With mBJ, we obtain for TiO2 [P42/nmc] (on the lattice of HfO2) a calculated band gap of 2.75 eV. In experiments on unstrained TiO2 (phase not stated), the band gap is 3.2 eV.
With TPSS, we obtain for rock-salt SrO a calculated band gap of 3.45 eV. Measurements on it find a band gap of 5.7 eV.
With DFT-LDA, we obtain for GeBi3SbTe7 [No. 156] (-2.25% biaxial strain in the (0001) plane, other dimensions held) a calculated band gap of 0.32 eV.
Calculations on CrN [No. 187] (+1.12% shear strain between [1-100] and [11-20]) with GGA-PBE yield a calculated band gap of 0.00 eV.
With DFT-LDA, we obtain for GeP2Te4 [I-4m2] (at 4 GPa) a calculated band gap of 0.00 eV.
With AM05, we obtain for MgTiSe3 [No. 8] a calculated band gap of 0.00 eV.
Calculations on Ba2TiMnO6 [No. 123] with AM05 (remark: not the ground state) yield a calculated band gap of 0.00 eV.
Calculations on InAlO3 [Cm] (-0.8% biaxial strain in the (010) plane) with HSE06@PBE yield a calculated band gap of 3.70 eV.
With HSE, we obtain for YScGaN3 [No. 156] (on the lattice of YScInN3) a calculated band gap of 2.05 eV.
Calculations on AlBNP [No. 156] with GW (G0W0 from PBE) yield a calculated band gap of 2.24 eV.
Calculations on Hf2SnGeO8 [Immm] (+1% biaxial strain in the (100) plane, other dimensions held) with GGA-PBEsol yield a calculated band gap of 1.87 eV.
Calculations on Tl2Y2S3O [No. 6] (+1% biaxial strain in the (001) plane) with HSE06@PBE yield a calculated band gap of 1.93 eV.
Calculations on MnFeNi2 [No. 65] (-1.2% biaxial strain in the (100) plane) with GGA-PBEsol yield a calculated band gap of 0.00 eV.
With HSE, we obtain for orthorhombic BaSi2 a calculated band gap of 1.27 eV. In experiments on it, the band gap is 1.3 eV.
With HSE03, we obtain for GaAlN2 [No. 8] a calculated band gap of 4.04 eV.
Calculations on Al6PAs2Sb3 [No. 156] (+1.5% biaxial strain in the (0001) plane) with PBE0 yield a calculated band gap of 1.71 eV.